TaNbAsP [Imm2] | r2SCAN meta-GGA | density of states within about 0.4 eV of the Fermi energy 0.210 states/eV per atom
Li1 Mg1 [P-3m1], superlattice with 4/4 periodicity | LAK | density of states within about 0.4 eV of the Fermi energy 0.373 states/eV per atom